Computed values

Compound, Case, Method, Remark, Result
amorphous TiSi2O6, "one Ar atom, at one cell's lowest site, centred 3.23 Å from the nearest atom of the undisturbed glass, closest contact Ar to O 3.25 Å", r2SCAN+rVV10, not checked against measurements; a learned potential made the glass, incorporation energy relative to the isolated gas species (negative if bound) -0.28 eV; zero-point energy (ZPE) contribution to the energy of solution 0.01 eV
"electron-impact ion-pair formation from gas-phase Sb(C(CH3)3)Cl2, e⁻ + Sb(C(CH3)3)Cl2 → SbCl2⁻ + (CH3)3C⁺ + e⁻", -, B2GP-PLYP-D3(BJ)//ωB97X-D3(BJ), not checked against measurements; a ground state's spin is unsure, thermodynamic threshold (T = 0 K) 7.16 eV
"Sn-substituted BAs (F-43m, B-site dopant fraction 3.12%, dopant concentration 1.1×10²¹ cm⁻³)", "periodic array of neutral dopants, at the undoped r2SCAN lattice, no spin-orbit coupling", HSE06 on r2SCAN geometries, this method missed its lab check, calculated energy gap change of the dopant-free host with an equal number of excess electrons in a homogeneous neutralizing background -0.030 eV; conductivity effective mass of the undoped host with an equal electron concentration in jellium 0.366 m0; unscreened plasma frequency of the undoped host with the same number of electrons in a jellium background 2.07 eV
Y2Si2O7 with an amorphous structure, "one N2 molecule, at one cell's bottleneck, in a ring of 2 Y, 3 Si and 5 O atoms, centred 1.71 Å from the nearest atom of the undisturbed glass, closest contact N to O 2.18 Å", transition-state theory on r2SCAN+rVV10, not checked against measurements; a learned potential made the glass; uncertain by an order of magnitude or more; a real film may be far more permeable, "log₁₀ gas permeability in mol·m/(m²·s·Pa), that cell, dilute limit, 25 °C -58.9; log₁₀ gas permeability in mol·m/(m²·s·Pa), that cell, dilute limit, 200 °C -42.9; log₁₀ gas permeability in mol·m/(m²·s·Pa), that cell, dilute limit, 400 °C -34.8; log₁₀ gas permeability in mol·m/(m²·s·Pa), that cell, dilute limit, 900 °C -26.5"